Calculated properties

Crystal, Space group, Case, Theory, Remark, Result, expt.
Fe, "Fm-3m, #225", "biaxial ε_∥ = +4.5%, (110) plane", DFT-PBEsol, -, Fermi velocity averaged over the Fermi surface 3.466 10⁵ m/s; spin polarization ratio near the Fermi energy 19.15 %; largest atomic spin magnetic moment 1.122 μ_B, "unstrained Fe (γ (fcc), Fm-3m): ordered moment = 0.7 μB (for Fe, approximate, metastable γ-Fe at low temperature)"
B2 VRu, Pm-3m, -, DFT (LDA), doubtful, Fermi velocity averaged over the Fermi surface 3.009 10⁵ m/s, -
Ti2Ag, "I4/mmm, #139", in the Zr2Ag lattice, DFT-PBEsol, -, Fermi velocity averaged over the Fermi surface 3.157 10⁵ m/s, -
L12 PtNi3, Pm-3m, -, DFT-PBEsol, doubtful, Fermi velocity averaged over the Fermi surface 2.254 10⁵ m/s, -